DFT results

According to r2SCAN with HSE06's shift, amorphous Si26.8Al6.1Zr5.4O38.3N23.5 (remark: a learned potential made the glass) has a calculated Tauc gap of 4.178 eV and a refractive index at 633 nm of 1.845.